Simulation summary

Calculations on a C atom (bonded to 3 H and C; one of 2 alike) of intact adsorbed iPrOH on bare monoclinic HfO2(001) (coverage 0.95 per nm²) with HSE06 ΔSCF on r²SCAN+rVV10 geometries (remark: its lab check passed, but had no case like this; the surface is metastable, as it has a lower form; at best metastable, as a reacted form is lower; a bond of the surface opens) yield a core-level C 1s binding energy (from the vacuum level of the adsorbate-free surface, calibrated to one measured line) of 290.68 eV.